crystal  space group  case  expt.  method  remark  result
Nb3Mn5Co3Zn  P3m1  -  -  PBEsol+DMFT  -  calculated energy band gap 0.0 eV
HfTa3V4  Cmmm  -  -  MACE-MPA-0 (machine-learned potential)  -  lowest zone-centre optic mode frequency (negative when imaginary) 67.07 cm⁻¹
ZnHg3STe3  R3m  -  -  rVV10  doubtful: it includes the strain energy of another functional's geometry  E_form -0.1 eV atom⁻¹
Sn8GePb7  P-4  -  -  AM05  -  electronic DOS in a window of about ±0.4 eV centered on the Fermi energy 0.192 states/eV per atom
AgGaSTe  P3m1  -  -  r²SCAN+D3(BJ)  -  calculated energy band gap 0.0 eV
Ti6In2C  Fm-3m  -  -  BEEF-vdW  -  electronic DOS in a window of about ±0.2 eV centered on the Fermi energy 1.354 states/eV per atom; spin polarization around the Fermi energy -21.50 %; largest atomic spin magnetic moment 0.279 μB
Zr3Co4Ge2Si2  Immm  -  -  mBEEF  -  electronic DOS in a window of about ±0.4 eV centered on the Fermi energy 0.607 states/eV per atom
MgIrLi2  F-43m  -  -  GGA-PBEsol  -  volume 15 Å³ per atom
C16H11N3  P-1  at 3 GPa  -  LDA  -  calculated energy band gap 1.6 eV
AlAg3Cu4  Pmm2  -  -  PET-OMat-S (machine-learned potential)  without LO-TO splitting  highest optical phonon frequency at Γ 243 cm⁻¹
PuIr3B2  P6/mmm  +2.4% biaxial strain in the (0001) plane  -  GGA-PBEsol  -  electronic DOS in a window of about ±0.2 eV centered on the Fermi energy 1.035 states/eV per atom; spin polarization around the Fermi energy 88.55 %; largest atomic spin magnetic moment 4.814 μB; strain energy 20.86 meV per atom; avg. in-plane stress (+ = tension) 10.43 GPa
Mg2Mn2S3Se  R3m  -  -  HSE06  not the ground state  largest atomic spin magnetic moment 4.519 μB
LaCuInGa2  Imm2  -  -  GGA-PBEsol  -  electronic DOS in a window of about ±0.2 eV centered on the Fermi energy 0.286 states/eV per atom
calcium zirconium oxide (CaZrO3)  Amm2  -  -  TASK  doubtful  mh* (harmonic average over directions) 1.543 mₑ
NbMoCu3Al3  Pmm2  -  -  MACE-MPA-0 (machine-learned potential)  -  G_VRH 40.57 GPa; polycrystalline Young's modulus (Hill) 110.7 GPa; νH 0.365; longitudinal sound speed in the polycrystalline material 5.412 km s⁻¹; speed of sound (shear waves, polycrystal) 2.498 km s⁻¹; Debye temperature derived from elastic moduli 342.0 K
MnCoCdSi  P4mm  +3.6% biaxial strain in the (100) plane  -  GGA-PBEsol  -  electronic DOS in a window of about ±0.2 eV centered on the Fermi energy 0.442 states/eV per atom; mean carrier speed at the Fermi energy 3.860 10⁵ m/s; spin polarization around the Fermi energy -9.66 %; largest atomic spin magnetic moment 2.594 μB; strain energy 27.92 meV per atom; avg. in-plane stress (+ = tension) 9.036 GPa
LiAg2PS4  I-42m  -  -  GGA-PBEsol  -  electron band mass 0.29 mₑ
Ag2Se  Pn-3m  -  Ag2Se (phase not stated): band gap = 0.15 eV (298 K, direct)  M11  -  calculated energy band gap 7.5 eV
Fe6Al2O  Fm-3m  spins parallel  -  GGA-PBEsol  -  volume 11 Å³ per atom
monoclinic Ba2BiTaO6  -  -3% biaxial strain in the (010) plane  -  GGA-PBEsol  -  volume 15 Å³ per atom
AuRhO2  R-3m  -  -  HSE06  -  a 3.095 Å; mass per unit volume 10.93 g cm⁻³
CaTiIrGa  F-43m  -  -  PBEsol+DMFT  -  max. long-lived d moment (PM state) 0.040 μB; largest instantaneous d-shell magnetic moment 1.651 μB
Hf3Ni3Ge2Si  P-62m  +3.6% biaxial strain in the (10-10) plane  -  r²SCAN  -  electronic DOS in a window of about ±0.2 eV centered on the Fermi energy 0.453 states/eV per atom; avg. in-plane stress (+ = tension) 8.665 GPa
MnP-type WP  Pnma  +3.6% shear strain between [001] and [100]  -  SCAN+rVV10  -  electronic DOS in a window of about ±0.2 eV centered on the Fermi energy 0.358 states/eV per atom